bare Ru(0001) versus methylated amorphous SiO2 (a model of SiOCH), with 2.8 Si-CH3 and 1.4 OH per nm², initial uptake of bis(ethylcyclopentadienyl)ruthenium after the inhibitor aniline (100 Pa; a full layer wherever it stays), precursor at 10 Pa | transition-state theory on optB88-vdW//r²SCAN+rVV10 (no better than guessing on published processes) (remark: r2SCAN+rVV10 missed its lab check on sticking probabilities; first steps on ideal surfaces, not a film's selectivity; one patch of a glass that a learned potential made; the limits are for a further step that takes 1 s or no time; the slab may have a lower form; this approach missed its lab check on selectivity; uptake on Ru(0001) may be too high; uptake on SiOCH is rough) | lower limit of log10 of the uptake rate on Ru(0001) over that on SiOCH (150 °C) 14.4 | upper limit of log10 of the uptake rate on Ru(0001) over that on SiOCH (150 °C) 18.1